Formula, Symmetry, Case, Theory, Mean distance from Al to 4 C neighbours (for the defect's Al) [Å]
4H-SiC, P63mc, "Al on Si's site, 4H polytype, charge -1, C3v symmetry", RPBE at r2SCAN's lattice, 1.974